According to r2SCAN+D3(BJ)-ATM, a neutral F vacancy in a sheet of ZrP2O6F2 (33-atom cell) (remark: doubtful) has a CBM depth below vacuum of 4.1 eV.

According to DFT (PBEsol), CsF<sub>4</sub>MgTl (space group #107) (remark: doubtful) has an average electron effective mass of 0.61 m_0.

According to DFT (r2SCAN), substitutional Ca on the Nb site (6-fold site) in Nb<sub>3</sub>Si<sub>2</sub> (space group #127) (1 in 18) has a mean density of states in a window of roughly ±0.4 eV centred on E<sub>F</sub> of 0.477 states/eV per atom.

According to r2SCAN+D3(BJ), InS<sub>4</sub>Sc<sub>6</sub> (space group #11) has a mean density of states in a window of roughly ±0.4 eV centred on E<sub>F</sub> of 0.552 states/eV per atom.

According to DFT (r2SCAN), the (1 1 0) surface of CrGaIrRu (space group #216) (4.2 Å film) (remark: not the ground state; doubtful) has a surface energy γ of 2.3 J/m².

At the hybrid DFT (HSE06) level, the (0 1 0) surface of PbSSeSn (space group #11) (8.4 Å film) shows a calculated E<sub>g</sub>^dir of 1.940 eV.

At the DFT (r2SCAN) level, the (101) surface of Hf2Ru (space group P4/mmm) (12.3 Å film) shows an electron work function of 3.8 eV.

According to PET-MAD-S 1.6 (machine-learned potential), IrPd<sub>10</sub>Zn<sub>5</sub> (space group #71) has a Debye temperature from elastic constants of 276.8 K.

At the DFT (r2SCAN) level, substitutional Cl on the O site (site 1 of 6) in NbO<sub>5</sub>Ta (space group #5) (1 in 20) shows a lattice parameter a of 12.94 Å, a length of lattice vector b of 4.985 Å, a cell length c of 5.652 Å, a ⟨d⟩ from the doped site to its 3 NNs of 2.444 Å and a relative change in volume per atom of 5.216 %.

At the HISS+SOC level, substitutional Mo on the Ge site in chalcopyrite magnesium germanium arsenide (1 in 8) (remark: doubtful) shows a calculated maximum gap around the Fermi energy of 1.020 eV.

At the HSE06+D3 level, a 2D sheet of S<sub>4</sub>Se<sub>2</sub>Sn<sub>3</sub> (space group #146) (3 layers) shows a cleavage energy of 0.2 J/m².

At the r2SCAN+D4 level, Hg<sub>6</sub>Se<sub>3</sub>Te<sub>4</sub>Zn (space group #8) shows a calculated E<sub>gap</sub> (HOMO-LUMO) of 0.000 eV.

At the DFT (PBEsol) level, a (001) film of Pd4Ni (about 9 Å thick ({100} on the underlying cubic axes), with Li for the outermost Pd) shows a total magnetic moment per atom of 0.2 μB/atom.

According to SG4, the (1 1 0) surface of CoRu<sub>3</sub>Si<sub>5</sub>W (space group #99) (8.2 Å film) has a calculated bandgap of 0.0 eV.

According to rev-vdW-DF2, AsMnS<sub>3</sub>Se (space group #2) has a mean density of states in a window of roughly ±0.4 eV centred on E<sub>F</sub> of 0.318 states/eV per atom, a near-E<sub>F</sub> spin polarization of -20.81 %, a maximum atom-resolved spin moment of 2.434 μB and a mixing enthalpy with respect to C2/m MnAsSe<sub>4</sub> and C2/m MnAsS<sub>4</sub> of 7.518 meV/atom.

According to DFT (PBEsol), La3Co2Sn7 (space group P2/m) has a lattice parameter a of 4.575 Å, a length of lattice vector b of 4.564 Å and a cell length c of 13.88 Å.